Crystal	Symmetry	Case	Functional	Remark	Result
aqueous conversion of [Hg(C2O4)(H2O)3] (trigonal bipyramidal, singlet, ligand bound by 2 carboxyl O) to [Hg(C2HO4)(OH)(H2O)2] (seesaw, singlet, ligand bound by 1 carboxyl O, protonated at carboxyl O)	-	balanced by liquid water; ligand, in any protonation state: oxalate	ωB97M-V/SMD//B3LYP-D4 with 12 explicit outer waters and a learned potential's vibrations	not checked against measurements; unsure by about 10 kJ/mol	standard Gibbs energy change at 25 °C 33.0 kJ/mol
amorphous InGaZnO4	-	In atom (neighbours O at 2.03, 2.09, 2.11, 2.22 and 2.26 Å; nearest metal Zn at 3.07 Å; 2.07 Å from the defect) at an O vacancy (charge +2; the missing O was bonded to 3 In; nearest metals In at 2.1 Å, In at 2.2 Å, In at 2.2 Å, Zn at 3.0 Å and In at 3.2 Å)	HSE06 on r2SCAN geometries	such values missed their lab check, which had only other elements; a learned potential made the glass	quadrupole coupling C_Q of ¹¹⁵In -228 MHz; field-gradient asymmetry η 0.55
monoclinic hafnium dioxide	-	Zr–H defect pair (Zr_Hf–H_i), defect charge -1, C1 point symmetry	RPBE at r2SCAN's lattice	-	bond length H-Hf (the shortest at the defect) 1.983 Å
gas-phase reaction Ti(NH2)(OMe)3 → Ti(NH2)(OMe)2 + OMe	-	-	a collision-limit estimate on r2SCAN-D4//PBE0-D3(BJ)	not checked against measurements	log10 of an upper bound on the high-pressure rate constant in s⁻¹ (200 °C) -24.7; log10 of an upper bound on the high-pressure rate constant in s⁻¹ (300 °C) -17.1; log10 of an upper bound on the high-pressure rate constant in s⁻¹ (400 °C) -11.7
a-In–Ga–Zn–O with cation ratio In:Ga:Zn = 5:1:3	-	In atom (bonded to 6 O; 2.38 Å from the defect) at an O vacancy (charge +2; the missing O was bonded to 4 In; nearest metals In at 2.2 Å, In at 2.4 Å, In at 2.4 Å, In at 2.4 Å and Zn at 3.6 Å)	DFT-r2SCAN	such values missed their lab check, which had only other elements; a learned potential made the glass	quadrupole coupling C_Q of ¹¹⁵In 181 MHz; field-gradient asymmetry η 0.16
3C-SiC	F-43m	Br on C's site, charge +3	HSE06 (partly with r2SCAN force constants) + T-matrix	not checked against measurements; the defect's scattering is probably a little low; a weak resonance can come from the cell's size; from a small supercell, whose images affect the defect strongly	resonant phonon-scattering frequency 5.0 THz
hydroxylated α-Al2O3(0001) with 15.3 bridging OH/nm²	-	reaction O-H* + Zr(NEtMe)4 → O-Zr(NEtMe)3* + HNEtMe (first ligand exchange), lateral cell area of 1.37 nm²	ωB97M-V//r2SCAN+rVV10	r2SCAN+rVV10 missed its lab check on barriers; includes a rearrangement after desorption	overall barrier (largest rise from any state to a later one, desorption included) 0.50 eV
Mo2N	I41/amd	-	DFT-HSE06	not checked against measurements; the lattice has imaginary phonons at 295 K in one or more functionals	Fermi surface area summed over both spins 36.1 Å⁻²; mean Fermi velocity 5.55 ×10⁵ m/s; density of states at the Fermi level 0.531 states/(eV atom)
amorphous In-Ga-Zn oxide (In:Ga:Zn = 1:3:2)	-	O atom (bonded to 1 In and 3 Zn; 3.01 Å from the defect) at an O vacancy holding two H (charge 0; as two H on metals; the missing O was bonded to 2 Ga and 1 Zn; nearest metals Ga at 1.7 Å, Zn at 2.0 Å, Ga at 2.0 Å, Ga at 3.1 Å and In at 3.4 Å)	DFT-r2SCAN	such values missed their lab check; a learned potential made the glass	quadrupole coupling C_Q of ¹⁷O 2.28 MHz; field-gradient asymmetry η 0.42
the gas-phase dissociation TiF4(CO) → TiF3(CO) + F	-	-	r2SCAN-D4//ωB97X-D3(BJ)	not checked against measurements	bond dissociation energy at 0 K 5.65 eV
cyclo[CH(SiH3)CHCHCHCH] adsorbed on Co/Si-terminated CoSi(100)	-	-	RPBE//rev-vdW-DF2	the same calculation in rev-vdW-DF2 missed its lab check on binding energies; some starts fell apart, so it may be short-lived	harmonic free energy of adsorption at 10 Pa (200 °C) 0.68 eV; harmonic free energy of adsorption at 10 Pa (300 °C) 0.97 eV; harmonic free energy of adsorption at 10 Pa (400 °C) 1.25 eV
gaseous MnI(CO)4	-	name: tetracarbonyliodomanganese	B2GP-PLYP-D3(BJ)//ωB97X-D3(BJ)	not checked against measurements; a ground state's spin is unsure	adiabatic ionization energy 8.71 eV
N on O's site in amorphous In-Ga-Zn oxide (In:Ga:Zn = 2:3:1)	-	at an O site originally bonded to Ga at 1.85 Å, Ga at 2.02 Å, In at 2.09 Å, Fermi level at the conduction band minimum, against ½N2 and ½O2	DD-PBE0	a learned potential made the glass; not checked against measurements, and a related check on crystals missed; one site in one model	formation energy (charge +1) 5.42 eV
borophosphosilicate glass (Si28B6P4O75, B:P:Si = 3:2:14)	-	reaction P-O + H2O → P-OH + H-O of one molecule with one P-O bond, single representative site, bond length 1.57 Å, bond angle 127° at the leaving O, nearest neighbors 4 O for the attacked P and 1 P and 1 Si for the leaving O	r2SCAN+rVV10	this method missed its lab check on reaction energies; the glass is a bond-switching model	reaction energy (from the free gas and the empty glass, negative if favourable) -0.44 eV
a-SiO2 slab with 4.1 surface OH per nm²	-	reaction O-H* + Hf(NMe2)4 → O-Hf(NMe2)3* + HNMe2 (Hf(NMe2)4 = tetrakis(dimethylamido)hafnium) at a full inhibitor layer of HCOOH (bound by HCOOH + OH* → CHO2* + H2O; 4.1 per nm²), less one molecule per cell,, slab cell with a surface area of 1.45 nm²	HSE06-D3(BJ)//r2SCAN+rVV10	not checked against measurements; one patch of a glass that a learned potential made; the slab has a lower form	reaction energy (from the separated reactants to the adsorbed products) -1.91 eV; reaction energy (from the separated reactants to the separated products) -1.45 eV
unsaturated bond on a Ga atom bonded to three N atoms, close to the interface of SiO2 on the polar faces of GaN	-	0.7 Å into the GaN from interface 1, the Ga face, (0001), of GaN against SiO2, total charge 0, reaction: Ga-H + H2O → Ga-OH + H2	RPBE	one path at one site in one model; an end point may not be fully relaxed; more than one step, with one saddle converged; not checked against measurements	forward barrier 2.66 eV
a-In–Ga–Zn–O with cation ratio In:Ga:Zn = 1:1:4	-	O atom (bonded to 1 Ga and 2 Zn at 1.79 to 1.94 Å), defect-free quenched configuration #1	r2SCAN with semicore states	such values missed their lab check; a learned potential made the glass	quadrupole coupling C_Q of ¹⁷O 5.26 MHz
CH3CCH/Ir(111) adsorption system	-	-	r2SCAN+rVV10//rev-vdW-DF2	the same calculation in rev-vdW-DF2 missed its lab check on binding energies	harmonic free energy of adsorption at 10 Pa (200 °C) -2.05 eV; harmonic free energy of adsorption at 10 Pa (300 °C) -1.78 eV; harmonic free energy of adsorption at 10 Pa (400 °C) -1.51 eV
interfacial C at coincident Rh(111)/Ti(0001)	-	one solute atom per 1.00 nm², with Ti strained 1.6% and 1.6% to fit a 16:13 surface-cell match at 13.9° rotation	RPBE	not checked against measurements; an idealized interface, with no sites tried inside the Ti; a lower structure may exist	segregation energy from an interstitial site in bulk Rh (negative if bound) (most stable site) -0.49 eV
silicon-doped InAs (F-43m) with a dopant concentration of 5.6×10²⁰ atoms/cm³ (3.12% of the indium replaced)	-	ordered neutral dopants, lattice constants fixed at pristine r2SCAN+rVV10 values	DFT-r2SCAN	the same calculation in HSE06 missed its lab check	change from spin-orbit coupling in the optical effective mass (undoped host with as many electrons in rigid bands) 0.0 %
EtSH adsorbed on Si0.5Ge0.5(100), with OH on each dimer's Si and H on its Ge, on alternate sides of the row	-	molecular adsorption, coverage 0.82 nm⁻²	r2SCAN+rVV10	not checked against measurements; one random arrangement of the alloy	adsorption energy (negative if bound) -0.58 eV
cluster of 2 Fe atoms on Ru(0001)	-	lowest-energy isomer identified, without surface reaction	RPBE	the same calculation in r2SCAN+rVV10 missed its lab check; its magnetic state differs between methods	binding energy per atom against isolated adatoms (positive if bound) 0.03 eV; energy to detach one atom as an isolated adatom 0.07 eV; energy per atom relative to the bulk metal 0.50 eV; binding energy per atom against free atoms (positive if bound) 3.77 eV
the reaction Co(PF3)* → Co* + PF3* on Co(0001)	-	-	harmonic transition-state theory on rev-vdW-DF2	this method missed its lab check on barriers; a bond is so stretched that an adsorbate may be little more than its pieces; a ligand is bound by another atom than usual; no saddle, as the path falls straight to the products	log10 of the forward rate constant in s⁻¹ (200 °C) 12.6; log10 of the forward rate constant in s⁻¹ (300 °C) 12.5; log10 of the forward rate constant in s⁻¹ (400 °C) 12.5
OH⁻-mediated Ge–Si bond scission in the SiGe model cluster Ge(OH)3-SiH3 in water	-	with 3 extra explicit water molecules and 1 M etchant, via an associative route	ωB97M-V/SMD//B3LYP-D4	this method missed its lab check	Gibbs energy of the reactant complex relative to the separated reactants (25 °C) 7.7 kJ/mol; Gibbs energy of the first transition state relative to the separated reactants (Ge-O forms, 25 °C) 25.5 kJ/mol; Gibbs energy of the first intermediate relative to the separated reactants (adduct, 25 °C) 8.5 kJ/mol; Gibbs energy of the second transition state relative to the separated reactants (Ge-Si breaks, 25 °C) 77.2 kJ/mol; Gibbs energy of the second intermediate relative to the separated reactants (with the bond broken and a new group on the center, 25 °C) 73.0 kJ/mol; Gibbs energy of the third transition state relative to the separated reactants (H transfer, 25 °C) 80.9 kJ/mol